Computed values

Task: estimate the MACE-MPA-0 (machine-learned potential) result for Cs5CuBi2 (R-3m).
Answer: wavenumber of the lowest-lying optical phonon at the Brillouin zone centre (negative if imaginary) 20.34 cm^-1

Task: estimate the r2SCAN result for BaLaTi2O5 (P4/mmm).
Answer: unit-cell parameter a 3.981 Å and lattice constant c 7.669 Å